Simulation summary

bixbyite In2O3, zinc replacing indium, charge 0, spin 1/2, on the In site with 6 O at a mean 2.19 Å, about C2 symmetry, nucleus: In with 6 O at 2.12 to 2.42 Å, 2.42 Å from the atom with the most spin, mean of 2 alike; HSE06 (remark: a lower, rearranged state exists); quadrupole coupling eQVzz/h of ¹¹⁵In: -109 MHz; field-gradient asymmetry η: 0.59; net spin on the atom (in its Voronoi cell): -0.003 electrons; net s spin on the atom (in its PAW sphere): -0.006 electrons; net p spin on the atom (in its PAW sphere): -0.003 electrons; net d spin on the atom (in its PAW sphere): 0.005 electrons